Computed values

crystal & system & functional & remark & ΔE$_{init}$(Ga 2p) relative to the mean binding energy inside defect-free Al$_{0.25}$Ga$_{0.75}$N [eV] & Ga 2p CLS, final-state term (zero at the mean line inside defect-free Al$_{0.25}$Ga$_{0.75}$N) [eV] \\
\hline
polar-oriented Al$_{0.25}$Ga$_{0.75}$N with SiO$_2$ overlayers & Ga atom (bonded to 3 N at 2.01 to 2.03 Å; 0.0 Å from the defect's centre; 0.5 Å into the Al0.25Ga0.75N from the interface at the metal face (0001) of Al0.25Ga0.75N) at a Ga dangling bond (backed by three N) (charge 0; spin moment 1 μB; 0.5 Å into the Al0.25Ga0.75N from the interface at the metal face (0001) of Al0.25Ga0.75N) in a stack & PBEsol ΔSCF on HSE06 geometries & atoms' shifts narrowly missed their lab check; one small model of the interface & -0.13 & -0.09 \\